| formula | case | functional | remark | result |
|---|---|---|---|---|
| SiH₂Cl₂* dissociation to SiH₂Cl* + Cl* at the (111) surface of iridium | - | harmonic transition-state theory on RPBE//rev-vdW-DF2 | it probably has a faster way to split; only an estimate, as no saddle converged; a reactant or product has no intact minimum | log10 of the site-normalized backward rate constant in s⁻¹ at unit coverages, 300 °C 4.1 |
| reaction Al(CH3CH(CH2)CH3)(hfac)* → Al(CH3CH(CH2)CH3)* + hfac* on Al-terminated θ-CuAl2(001) | hfac: hexafluoroacetylacetonate | harmonic transition-state theory on RPBE//rev-vdW-DF2 | the surface itself rearranges; the barrier may be too low, as DFT didn't follow the whole path | log10 of the site-normalized backward rate constant in s⁻¹ at unit coverages, 300 °C 6.2 |
| CH₂C(a) → CH₂(a) + C(a), TaSi₂(101̄2), Si termination | - | harmonic transition-state theory on r2SCAN+rVV10//rev-vdW-DF2 | the same calculation in rev-vdW-DF2 missed its lab check on barriers; the surface itself rearranges | log10 of the site-normalized backward rate constant in s⁻¹ at unit coverages, 300 °C 7.7 |
| TiSi(210) surface reaction SiCl₂I₂* → SiCl₂I* + I* (Si-terminated slab, cell edges b < c < a) | - | harmonic transition-state theory on optB88-vdW//rev-vdW-DF2 | the same calculation in rev-vdW-DF2 missed its lab check on barriers; the barrier may be too low, as DFT didn't follow the whole path; it probably has a faster way to split | log10 of the site-normalized backward rate constant in s⁻¹ at unit coverages, 300 °C 5.1; log10 of the reactive sticking coefficient at 300 °C 0.0 |
| Ta(CH₃)₃Cl₂(ads) → Ta(CH₃)₃Cl(ads) + Cl(ads) on Al-terminated Al₃Ta(110) | - | harmonic transition-state theory on optB88-vdW//rev-vdW-DF2 | the same calculation in rev-vdW-DF2 missed its lab check on barriers | log10 of the site-normalized backward rate constant in s⁻¹ at unit coverages, 300 °C -1.8; log10 of the reactive sticking coefficient at 300 °C -1.3 |
| *Al(C₂H₅)₃F + *IrF₅ → *Al(C₂H₅)₂F + *Ir(C₂H₅)F₅ on the mixed Al/Ir-terminated IrAl(110) surface | - | harmonic transition-state theory on RPBE//rev-vdW-DF2 | a lower path, on which other bonds change too, may exist; only an estimate, as no saddle converged; further bonds break past the saddle | log10 of the site-normalized backward rate constant in s⁻¹ at unit coverages, 300 °C -12.1 |
| the reaction SiClN(CH3)2* → N(CH3)2* + SiCl* on Sc/Si-terminated ScSi(010) (axes c < a < b) | - | harmonic transition-state theory on r2SCAN+rVV10//rev-vdW-DF2 | the same calculation in rev-vdW-DF2 missed its lab check on barriers; a bond is so stretched that an adsorbate may be little more than its pieces; a reactant or product has no intact minimum; further bonds break past the saddle | log10 of the site-normalized backward rate constant in s⁻¹ at unit coverages, 300 °C -0.7 |
| CH₃CCH₂* dissociation to CH₃CCH* + H* at the (110) surface of molybdenum | - | harmonic transition-state theory on rev-vdW-DF2 | this method missed its lab check on barriers; no saddle, as the path falls straight to the products | log10 of the site-normalized backward rate constant in s⁻¹ at unit coverages, 300 °C 2.2 |
| *Al(CH₃)₃I + *ScI₂ → *Al(CH₃)₂I + *Sc(CH₃)I₂ on the mixed Al/Sc-terminated Al₃Sc(111) surface | - | harmonic transition-state theory on RPBE//rev-vdW-DF2 | the saddle is only one stage's, and another may be higher; DFT didn't follow the whole path | log10 of the site-normalized backward rate constant in s⁻¹ at unit coverages, 300 °C 6.2 |
| the reaction H2O* + O* → 2 OH* on W(110) | - | harmonic transition-state theory on r2SCAN+rVV10//rev-vdW-DF2 | the same calculation in rev-vdW-DF2 missed its lab check on barriers | log10 of the site-normalized backward rate constant in s⁻¹ at unit coverages, 300 °C 9.7 |
| SiBr₂Cl₂* → SiBr₂Cl* + Cl* on the Si-terminated (101̄1) surface of hexagonal MoSi₂ | - | harmonic transition-state theory on RPBE//rev-vdW-DF2 | the surface itself rearranges | log10 of the site-normalized backward rate constant in s⁻¹ at unit coverages, 300 °C 2.4 |
| elementary step Ti(CH₃)₂* → Ti(CH₃)* + CH₃* over the Si termination of C49-TiSi₂(021) indexed with a < c < b | - | harmonic transition-state theory on optB88-vdW//rev-vdW-DF2 | the same calculation in rev-vdW-DF2 missed its lab check on barriers; the path may not begin at the reactant's pose; DFT didn't follow the whole path | log10 of the site-normalized backward rate constant in s⁻¹ at unit coverages, 300 °C 6.7 |